DFT results

Q: What does dielectric-dependent range-separated hybrid r²SCAN give for Cl on S's site beside a vacancy of S in the same plane in free-standing monolayer 2H-MoS2?
A: The equilibrium charge state at midgap is 0.00 e, the highest thermodynamically stable charge state is 1 e and the most negative stable charge state is -1 e.

Q: What does rev-vdW-DF2 give for O on N's site in free-standing monolayer h-BN?
A: The equilibrium charge state at midgap is 1 e.

Q: What does rev-vdW-DF2 give for Zr_i (intralayer) in free-standing monolayer 1T-ZrSe2 (remark: a further charge may be stable)?
A: The equilibrium charge state at midgap is 1 e.

Task: estimate the dielectric-dependent range-separated hybrid r²SCAN result for Se-site Ti in free-standing 1T-PtSe2 single layer.
Answer: equilibrium charge state at midgap 0.00 e, highest thermodynamically stable charge state 1 e and most negative stable charge state -1 e

Q: What does dielectric-dependent range-separated hybrid r²SCAN give for Te on S's site in free-standing monolayer 1T-ZrS2?
A: The equilibrium charge state at midgap is 0.00 e, the highest thermodynamically stable charge state is 2 e and the most negative stable charge state is 0.00 e.

Q: What does HSE06 give for N at the S position paired with a vacancy of S across the layer in a free-standing 2H-WS2 monolayer?
A: The equilibrium charge state at midgap is 0.00 e, the highest thermodynamically stable charge state is 1 e and the most negative stable charge state is -1 e.

Task: estimate the rev-vdW-DF2 result for substitutional Pt on the Mo site in freestanding 2H-MoTe2 monolayer.
Answer: equilibrium charge state at midgap 0.00 e

Task: estimate the r²SCAN+rVV10 result for Si-for-In substitution in a freestanding monolayer of InSe.
Answer: equilibrium charge state at midgap 1 e

Task: estimate the r²SCAN+rVV10 result for substitutional Mo on the W site in freestanding 2H-WSe2 monolayer.
Answer: equilibrium charge state at midgap 0.00 e

Task: estimate the r²SCAN+rVV10 result for a vacancy of O in free-standing monolayer SnO (remark: a further charge may be stable).
Answer: equilibrium charge state at midgap 0.00 e

Q: What does rev-vdW-DF2 give for Se-site Te in free-standing 1T-SnSe2 single layer?
A: The equilibrium charge state at midgap is 0.00 e.

Task: estimate the rev-vdW-DF2 result for Zr on Hf's site in free-standing monolayer 1T-HfS2.
Answer: equilibrium charge state at midgap 0.00 e

Task: estimate the r²SCAN+rVV10 result for substitutional W on the Mo site in freestanding 2H-MoSe2 monolayer.
Answer: equilibrium charge state at midgap 0.00 e

Task: estimate the HSE06 result for an extra Cl atom on the surface of free-standing puckered monolayer SnS.
Answer: equilibrium charge state at midgap -1 e, highest thermodynamically stable charge state 1 e and most negative stable charge state -1 e

Q: What does HSE06 give for Zn on Ge's site in free-standing monolayer GeS (puckered)?
A: The equilibrium charge state at midgap is 0.00 e and the only stable charge state is 0.00 e.

Q: What does r²SCAN+rVV10 give for an adatom of Bi on free-standing monolayer phosphorene?
A: The equilibrium charge state at midgap is 0.00 e.

Task: estimate the dielectric-dependent range-separated hybrid r²SCAN result for Se_Pd substitutional impurity in unsupported 2D penta-PdSe2.
Answer: equilibrium charge state at midgap 0.00 e, highest thermodynamically stable charge state 1 e and most negative stable charge state -1 e

Q: What does dielectric-dependent range-separated hybrid r²SCAN give for N-for-S substitution in a freestanding monolayer of GaS?
A: The equilibrium charge state at midgap is -1 e, the highest thermodynamically stable charge state is 1 e and the most negative stable charge state is -1 e.

Q: What does HSE06 give for the in-plane V_Te–V_Te complex in freestanding single-layer 2H-WTe2?
A: The equilibrium charge state at midgap is 0.00 e, the highest thermodynamically stable charge state is 1 e and the most negative stable charge state is -2 e.

Task: estimate the r²SCAN+rVV10 result for an adatom of S on the S face on free-standing monolayer MoSSe (Janus 2H).
Answer: equilibrium charge state at midgap 0.00 e

Q: What does rev-vdW-DF2 give for Ir_Pd substitutional impurity in unsupported 2D penta-PdS2?
A: The equilibrium charge state at midgap is 0.00 e.